First-principles data

formula  space group  theory  result
Mg3N2 (trimagnesium dinitride)  P-3m1, no. 164  DFT-r2SCAN  atomic volume 11.4 Å³/atom
intermetallic Ru4FeAl3  P4/mmm, no. 123  PBEsol+DMFT  largest paramagnetic-state d-shell local moment at long times 2.304 μB; max. d-shell μ_inst 2.622 μB; ratio of the quasiparticle effective mass to the band mass 1.635